Computed values

Q: What does r2SCAN shifted to the HSE06 gap give for Li8NpSe6 in R-3?
A: The refractive index for 589 nm light polarised normal to the c axis is 2.34 and the n<sub>c</sub>(589 nm) is 2.38.

Task: estimate the r2SCAN+rVV10 shifted to the HSE06 gap result for C24H26N2O18 in P-1.
Answer: refractive index n at 32° from [100] (λ = 589 nm) 1.56, 589 nm refractive index for polarization 50° off the c-axis 1.82 and 589 nm refractive index for polarization 41° off the c-axis 1.88

Task: estimate the r2SCAN+U shifted to the HSE06 gap result for monoclinic Rb<sub>2</sub>WCl<sub>2</sub>F<sub>4</sub> in C2/m.
Answer: 589 nm refractive index for polarization 25° off the c-axis 1.61, n<sub>b</sub>(589 nm) 1.63 and refractive index n at 22° from [100] (λ = 589 nm) 1.74

Task: estimate the r2SCAN+rVV10 shifted to the HSE06 gap result for orthorhombic CsLiAgCl<sub>3</sub> in Cmcm.
Answer: index of refraction along a at a wavelength of 589 nm 1.78, n<sub>b</sub>(589 nm) 1.75 and n<sub>c</sub>(589 nm) 1.77

Task: estimate the r2SCAN+rVV10 shifted to the HSE06 gap result for monoclinic BaPbHgO<sub>2</sub>I<sub>2</sub> in Cm.
Answer: 589 nm refractive index for polarization 46° off the c-axis 2.31, n<sub>b</sub>(589 nm) 2.35 and refractive index n at 12° from [100] (λ = 589 nm) 2.42

Task: estimate the r2SCAN+U shifted to the HSE06 gap result for monoclinic Ba<sub>2</sub>Ni<sub>2</sub>ClF<sub>7</sub> in P2<sub>1</sub>/m.
Answer: refractive index at 589 nm normal to the bc plane 1.61, n<sub>b</sub>(589 nm) 1.62 and n<sub>c</sub>(589 nm) 1.66

Q: What does r2SCAN+U shifted to the HSE06 gap give for Mn2FeGaO6 in P1?
A: The n(589 nm) at 39° from the b axis is 2.50, the 589 nm refractive index for polarization 33° off the c-axis is 2.61 and the refractive index n at 6° from [100] (λ = 589 nm) is 2.92.

Task: estimate the r2SCAN+rVV10 shifted to the HSE06 gap result for Rb2SrCeTe4 in P2/m.
Answer: RI at 589 nm (almost normal to the bc plane) 2.78, 589 nm refractive index for polarization 5° off the c-axis 2.82 and n<sub>b</sub>(589 nm) 3.23

Q: What does r2SCAN+rVV10 shifted to the HSE06 gap give for rhombohedral SrAg<sub>2</sub>MgCl<sub>6</sub> in R3?
A: The refractive index for 589 nm light polarised normal to the c axis is 1.82 and the n<sub>c</sub>(589 nm) is 1.81.

Q: What does r2SCAN shifted to the HSE06 gap give for monoclinic KEuCr<sub>2</sub>O<sub>8</sub> in C2/m?
A: The refractive index n at 16° from [100] (λ = 589 nm) is 1.87, the n<sub>b</sub>(589 nm) is 1.89 and the 589 nm refractive index for polarization 14° off the c-axis is 1.90.

Q: What does r2SCAN+rVV10 shifted to the HSE06 gap give for monoclinic C<sub>7</sub>H<sub>8</sub>FNO<sub>2</sub>S in P2<sub>1</sub>/c?
A: The 589 nm refractive index for polarization 39° off the c-axis is 1.63, the n<sub>b</sub>(589 nm) is 1.71 and the refractive index n at 49° from [100] (λ = 589 nm) is 1.85.

Q: What does r2SCAN shifted to the HSE06 gap give for Cs2Np2O7 in C2/m?
A: The n<sub>b</sub>(589 nm) is 1.87, the refractive index at 589 nm normal to the ab plane is 1.97 and the index of refraction along a at a wavelength of 589 nm is 2.02.